Task: estimate the scalar-relativistic MP2 result for a free pair of neutral rhenium and osmium atoms (lowest electronic state found, relative to the separated-atom limit) (remark: not checked against measurements).
Answer: interaction energy (0.45 Å apart) 7505.9 eV and interaction energy (0.5 Å apart) 5279.4 eV

Q: What does scalar-relativistic CCSD(T) give for a free pair of neutral tantalum and mercury atoms (lowest electronic state found, relative to the separated-atom limit) (remark: not checked against measurements; lacks spin-orbit coupling, which matters here; less sure, as one determinant describes the pair poorly)?
A: The interaction energy (2 Å apart) is 5.186 eV.

Q: What does scalar-relativistic MP2 give for a free pair of neutral lutetium and lead atoms (lowest electronic state found, relative to the separated-atom limit) (remark: not checked against measurements; lacks spin-orbit coupling, which matters here)?
A: The interaction energy (1.2 Å apart) is 138.0 eV, the interaction energy (1.3 Å apart) is 91.73 eV, the interaction energy (1.4 Å apart) is 61.22 eV, the interaction energy (1.5 Å apart) is 40.83 eV, the interaction energy (1.6 Å apart) is 27.11 eV and the interaction energy (1.8 Å apart) is 11.53 eV.